Simulation summary

compound, symmetry, functional, remark, result
PbSb2Te4, R-3m, r2SCAN + SOC, "The undoped crystal's own electrons and holes change the coefficient by 10 μV/K or more up to 10¹⁸ per cm³ at 300 K, up to 10¹⁹ at 600 K and up to 10²⁰ at 900 K, and the second set's often at heavier doping and lower temperature too. Those values hang on the gap, and on giving electrons and holes the same relaxation time. r2SCAN can close a real gap. HSE06 gives these bands a gap of 0.12 eV", S_undoped(300 K) with DOS scattering -10 μV K⁻¹; S_undoped(600 K) with DOS scattering -14 μV K⁻¹; S_undoped(900 K) with DOS scattering -17 μV K⁻¹
alpha-Ce(SO4)2·4H2O, -, r2SCAN + SOC, "The undoped crystal's own electrons and holes change the coefficient by 10 μV/K or more up to 10¹⁸ per cm³ at 900 K, and the second set's often at heavier doping and lower temperature too. Those values hang on the gap, and on giving electrons and holes the same relaxation time. r2SCAN usually makes a gap too narrow. HSE06 gives these bands a gap of 2.56 eV; The holes are so heavy that they may hop rather than move in bands, which the calculation assumes", S_undoped(600 K) with DOS scattering 1171 μV K⁻¹
Sr5Si2N6, C2/c, r2SCAN + SOC, -, S_undoped(900 K) with DOS scattering -1013 μV K⁻¹
Pb2PdBr6, P21/c, r2SCAN + SOC, "The undoped crystal's own electrons and holes change the coefficient by 10 μV/K or more up to 10¹⁸ per cm³ at 900 K, and the second set's often at heavier doping and lower temperature too. Those values hang on the gap, and on giving electrons and holes the same relaxation time. r2SCAN usually makes a gap too narrow. HSE06 gives these bands a gap of 2.34 eV", S_undoped(600 K) with DOS scattering -105 μV K⁻¹; S_undoped(900 K) with DOS scattering 57 μV K⁻¹
BaLaAgSeS2, Cmcm, r2SCAN + SOC, -, S_undoped(900 K) with DOS scattering -796 μV K⁻¹
ScRhSi2, Pnma, HSE06 + SOC, -, S_undoped(300 K) with DOS scattering -4 μV K⁻¹; S_undoped(600 K) with DOS scattering 4 μV K⁻¹
ordered Ba0.5Sr0.5AgAs, P-3m1, r2SCAN + SOC, "The undoped crystal's own electrons and holes change the coefficient by 10 μV/K or more up to 10¹⁸ per cm³ at 600 K and up to 10¹⁹ at 900 K, and the second set's often at heavier doping and lower temperature too. Those values hang on the gap, and on giving electrons and holes the same relaxation time. r2SCAN usually makes a gap too narrow. HSE06 gives these bands a gap of 0.52 eV", S_undoped(900 K) with DOS scattering 10 μV K⁻¹
Zr3AlC2 MAX phase, P63/mmc, HSE06 + SOC, -, S_undoped(300 K) with DOS scattering 6 μV K⁻¹; S_undoped(600 K) with DOS scattering 10 μV K⁻¹; S_undoped(900 K) with DOS scattering 13 μV K⁻¹
RuSbAs, Pmn21, HSE06 + SOC, -, S_undoped(300 K) with DOS scattering 147 μV K⁻¹; S_undoped(600 K) with DOS scattering -113 μV K⁻¹; S_undoped(900 K) with DOS scattering -167 μV K⁻¹
BaNi2S4, P21/m, HSE06 + SOC, -, S_undoped(900 K) with DOS scattering -664 μV K⁻¹
Zn3InAlO6, R3m, r2SCAN + SOC, -, S_undoped(900 K) with DOS scattering -1026 μV K⁻¹
Mg2TiIr5B2, P4/mbm, r2SCAN + SOC, "The undoped crystal's own electrons and holes change the coefficient by 10 μV/K or more up to 10²¹ per cm³ at 300 K, up to 10²¹ at 600 K and up to 10²¹ at 900 K, and the second set's often at heavier doping and lower temperature too. Those values hang on the overlap, and on giving electrons and holes the same relaxation time. r2SCAN can close a real gap", S_undoped(300 K) with DOS scattering -4 μV K⁻¹